Simulation summary

- ordered Ga0.875Al0.125As [F-43m, #216], Cd at the Ga position, an ordered alloy, on the 24g site with 4 As neighbours at a mean 2.46 Å: DD-RSH-CAM shortest Cd–As bond length, q = -1 2.57 Å, displacement of Cd from the lattice site in charge state -1 0.03 Å